Computed values

According to r²SCAN+rVV10, a single Cr adatom on bare Si(100), with buckled dimers (p(2×2)) (remark: the adatom is metastable, as it's lower once it enters or rearranges the surface) has a d$_{min}$(adatom–Si) at the lowest-energy adsorption site of 2.50 Å, a vertical adatom height in the most favourable adsorption site, referenced to the clean surface's outermost atom of 0.89 Å, a Bader charge q in the most favorable site of 0.69 e and a Hirshfeld spin moment (absolute value) of the adsorbed atom at its global-minimum adsorption site of 4.09 μB.

At the optB88-vdW//rev-vdW-DF2 level, the reaction CHC(CF3)(O)O* → CF3C(O)O* + CH* on Ir(100) (remark: the same calculation in rev-vdW-DF2 missed its lab check) shows an energy barrier for the surface reaction from the adsorbed initial state of 0.57 eV.